DFT results

Calculations on Nowotny–Juza lithium zinc phosphide (pressure: 3 GPa) with HSE yield a calculated bandgap energy of 1.9 eV. When LiZnP (half-Heusler, F-43m) at ambient pressure is measured, the band gap is 2.04 eV.